compound & theory & VBO (BaAl$_{2}$Te$_{4}$ relative to HfSiO$_{4}$) [eV] & CBO (BaAl$_{2}$Te$_{4}$ relative to HfSiO$_{4}$) [eV] \\
\hline
BaAl$_{2}$Te$_{4}$(100) on a HfSiO$_{4}$(101) substrate & r²SCAN+rVV10 with HSE06 band edges & 2.92 & -2.36 \\